a shorted capacitor of wurtzite Al0.67Sc0.33N (0001) on Pt(111) and under W-ended WN(0001), 8 cation planes thick, ordered alloy with zigzag chains of the rarer cation, fcc Pt and NiAs-type WN strained to fit the film, abrupt single-domain model, polarized toward the top interface; RPBE on r²SCAN+rVV10 geometries (remark: the same calculation in HSE06 missed its lab check); conduction-band offset from the electrode Fermi level (P away from the interface) 1.60 eV; electron barrier Φ_e at the interface with positive bound polarization charge 1.32 eV; hole Schottky barrier height with polarization pointing away from the interface 1.29 eV; p-type Schottky barrier with polarisation pointing towards the interface 1.57 eV